Calculated properties

CCrTi in R3m, No. 160 | MACE-MPA-0 (machine-learned potential) | formation energy per atom -0.36 eV atom⁻¹
FeIn3 in P42/mnm, No. 136 | r2SCAN | formation energy per atom 0.14 eV atom⁻¹
CuMg2Sc2 in I4/mmm, No. 139 | SCAN+rVV10 (remark: doubtful: it includes the strain energy of another functional's geometry) | formation energy per atom -0.17 eV atom⁻¹
ClHgTe in P-1, No. 2, 2D form, 1 ML | PET-OMAD-S+D3(BJ) (machine-learned potential) | formation energy per atom -0.18 eV atom⁻¹
CN2OZr4 in Cmmm, No. 65 | SevenNet-0 (machine-learned potential) | formation energy per atom -1.72 eV atom⁻¹
HfNbAg in P4/nmm | LDA (remark: doubtful: it includes the strain energy of another functional's geometry) | formation energy per atom -0.09 eV atom⁻¹
BaSSe5Ta2 in Cm, No. 8 | r2SCAN | formation energy per atom -1.11 eV atom⁻¹
CdN3TaZn in C2/m, No. 12 | HSE06 (remark: doubtful: it includes the strain energy of another functional's geometry) | formation energy per atom -0.27 eV atom⁻¹